Calculated properties

Compound & Space group & System & Theory & Remark & Result \\
\hline
an adatom of O on free-standing monolayer BiOCl & - & - & DFT-HSE06 & the same atoms are lower as another defect; a charge between them is left out, and may be lower; such values missed their lab check & (2+/0) charge transition level above the VBM 0.97 eV; (2+/0) charge transition level below the CBM 2.80 eV; charge-state transition energy E(+2/0) on the absolute vacuum scale -7.21 eV \\
3R-MoS2 & R3m & Zr on Mo's site & r2SCAN+rVV10 with HSE06 band edges & less sure for a partly filled d or f shell & (1−/2−) charge transition level above the VBM 0.72 eV; (1−/2−) charge transition level below the CBM 0.71 eV \\